DFT results

crystal  symmetry  functional  result
Rh₂IrIn₄  R-3m  r²SCAN  mean Bader basin volume (Rh) 19.5 Å³; mean Bader basin volume (Ir) 20.0 Å³; mean Bader basin volume (In) 17.4 Å³
barium tetrahydroaluminate (BaAl₂H₈)  R-3m  r²SCAN  mean Bader basin volume (Ba) 26.2 Å³; mean Bader basin volume (Al) 5.8 Å³; mean Bader basin volume (H) 13.2 Å³